Computed values

At the LC-ωPBE-D3(BJ)/SMD//B3LYP-D4 level, the breaking of the Ge–H bond in Ge(OH)3-H by aqueous HF2⁻ (plus 3 explicit H2O, etchant conc. 1 M, proceeding associatively) (remark: this method missed its lab check) shows a free energy of the pre-reaction complex with respect to the isolated reactants at 25 °C of 16.7 kJ/mol, a relative Gibbs energy of TS1 (Ge-F formation, 25 °C, separated reactants taken as zero) of 40.7 kJ/mol, a Gibbs energy of the addition intermediate at 25 °C measured from the isolated reactants of 34.3 kJ/mol, a ΔG(separated reactants → TS2) for Ge–H bond cleavage with transfer of H at 25 °C of 121.6 kJ/mol and a product-complex free energy at 25 °C, referenced to the free reactants of -19.8 kJ/mol.
According to ωB97M-V/C-PCM//B3LYP-D4, the reaction in which H2O2 in water oxidizes the germanium–silicon bond of the SiGe model cluster Ge(SiH3)(OH)2-SiH3 (multistep oxidation in 1 M etchant with 6 extra explicit solvent waters) (remark: this method missed its lab check) has a free energy of the pre-reaction complex with respect to the isolated reactants at 25 °C of 13.1 kJ/mol, a relative Gibbs free energy of TS1 (Si-O bond forming and 3 H transfers, 25 °C, separated reactants set to zero) of 88.0 kJ/mol, a ΔG(IM1) vs. separated reactants (bond intact, 25 °C) of 35.3 kJ/mol, a ΔG(separated reactants → intermediate 2) at 25 °C (bond cleavage with no replacement) of 22.3 kJ/mol, a Gibbs energy of the third transition state relative to the separated reactants (Ge-O forms, O-O breaks and 2 H transfers, 25 °C) of 76.3 kJ/mol and a product-complex free energy at 25 °C, referenced to the free reactants of -444.1 kJ/mol.